First-principles data

| formula | symmetry | theory | result |
|---|---|---|---|
| NaHf2Te4 | P2/m, monoclinic | r2SCAN+rVV10 | optical reflectivity R at 450 nm 19 %; optical reflectivity R at 550 nm 28 %; optical reflectivity R at 633 nm 40 %; optical reflectivity R at 650 nm 42 % |
| Hf6NbZn5 | Immm, orthorhombic | r2SCAN meta-GGA | Hf 5d PDOS per atom integrated over occupied states 3.4; band center ε_5d − EF of occupied Hf states -1.72 eV; Nb 4d PDOS per atom integrated over occupied states 4.7; band center ε_4d − EF of occupied Nb states -1.20 eV; Zn 3d PDOS per atom integrated over occupied states 9.9; band center ε_3d − EF of occupied Zn states -7.14 eV |
| Ti2FeRh | Fm-3m, cubic | r2SCAN meta-GGA | shear elastic modulus 70.4 GPa; E 185 GPa; negative ratio of transverse to axial strain 0.32; mass density 7.47 g/cm³; bulk modulus (K) 169 GPa; universal anisotropy index (5G_V/GR + KV/KR − 6) 0.04 |
| Mg3Pt2Ag | Cmmm, orthorhombic | r2SCAN meta-GGA | worst-axis resistivity scaling figure of merit ρ0 × λ 18.1 ×10⁻¹⁶ Ω m² |